DFT results

r2SCAN+rVV10 gives an O vacancy near the interface of amorphous SiO2 on amorphous InGaZnO4 (model 2) (5.3 Å into the amorphous SiO2 from interface 2, total charge 0, reaction: Si-Si + H2 → Si-H + H-Si) (remark: one path at one site in one model; may include a change elsewhere in the stack; not checked against measurements) an energy of the initial state relative to the neutral site alone and H2 in the gas of -0.12 eV, an energy of the transition state relative to the neutral site alone and H2 in the gas of 1.42 eV and an energy of the final state relative to the neutral site alone and H2 in the gas of -2.09 eV.
HSE06 predicts that a regular Si-O bond near the interface of amorphous HfO2 on amorphous SiO2 (1.3 Å into the amorphous SiO2 from interface 1, total charge 0, reaction: Si-O + H2 → Si-H + H-O) (remark: one path at one site in one model; not checked against measurements) has an energy of the initial state relative to the neutral site alone and H2 in the gas of 0.10 eV and an energy of the transition state relative to the neutral site alone and H2 in the gas of 4.08 eV.